Computed values

| crystal | symmetry | case | functional | remark | result |
|---|---|---|---|---|---|
| Ag$_{2}$SnSe$_{3}$ (silver tin selenide) | Imm2, No. 44 | - | LDA | - | enthalpy of formation -0.16 eV atom⁻¹ |
| O$_{2}$RbSb | C2/c, No. 15 | - | r²SCAN | - | static ε$_{r}$ 9.3 |
| Ti3Mo2WB6 | C2 | - | GGA-PBEsol | - | atomic volume 10.1 Å3/atom |
| SrN$_{6}$ (strontium nitride) | Fddd, No. 70 | - | rev-vdW-DF2 | - | atomic volume 15.1 Å3/atom |
| CaCo$_{2}$NSi$_{2}$ | I4/mmm, No. 139 | - | MS2 | doubtful: it includes the strain energy of another functional's geometry | enthalpy of formation -0.66 eV atom⁻¹ |
| Ca-Sc-Ta-Pt compound CaScTaPt$_{2}$ | I$\bar{4}$m2, No. 119 | - | r²SCAN | - | c-axis resistivity–mean free path product 19.67 10⁻¹⁶ Ω m² |
| ordered GaP$_{0.2}$As$_{0.4}$Sb$_{0.4}$ | R3m, No. 160 | - | PET-MAD-S 1.6 (machine-learned potential) | - | atomic volume 24.7 Å3/atom |
| Ti-Nb-Mo compound TiNbMo$_{4}$ | F$\bar{4}$3m, No. 216 | - | MACE-MPA-0 (machine-learned potential) | - | atomic volume 16.8 Å3/atom |
| ordered Cd$_{0.5}$Hg$_{0.5}$S$_{0.5}$Se$_{0.5}$ | R3m, No. 160 | - | r²SCANh | - | theoretical E$_{gap}$ 0.62 eV |
| GaNbO$_{4}$ (gallium niobium oxide) | C2/m, No. 12 | - | vdW-DF3-opt1 | - | theoretical E$_{gap}$ 3.60 eV |
| Cu$_{2}$InSnSb$_{2}$ (copper indium tin antimonide) | R3m, No. 160 | with the lattice vectors of Au$_{2}$InSnSb$_{2}$ | GGA-PBEsol | - | DOS near E$_{F}$ (about ±0.2 eV) 0.534 states/eV per atom |
| MoC (molybdenum carbide) | Cmcm, No. 63 | - | vdW-DF2 | - | minimum optical phonon frequency ω$_{min}$ at the Γ point (imaginary modes negative) 113.9 1/cm |
| Mg-Zr-Ga compound MgZr$_{2}$Ga | P4/mmm, No. 123 | - | GGA-PBEsol | - | c-axis resistivity–mean free path product 21.23 10⁻¹⁶ Ω m²; ν (Hill average) 0.289; v$_{L}$ (polycrystal) 5.108 km s⁻¹; S-wave velocity of the polycrystalline material 2.784 km s⁻¹; Debye temperature from elastic constants 344.4 K |
| V-Ir compound V$_{2}$Ir$_{3}$ | I4/mmm, No. 139 | - | LDA | - | atomic volume 13.7 Å3/atom |
| CaCe$_{2}$ZrO$_{6}$ (calcium cerium zirconium oxide) | R$\bar{3}$, No. 148 | - | GGA-PBEsol | - | DOS near E$_{F}$ (about ±0.2 eV) 1.293 states/eV per atom; spin polarization near E$_{F}$ 99.30 %; maximum local spin moment 0.825 Bohr magnetons |
| chalcopyrite CuGaTe$_{2}$ | - | - | r²SCAN | - | atomic volume 27.3 Å3/atom |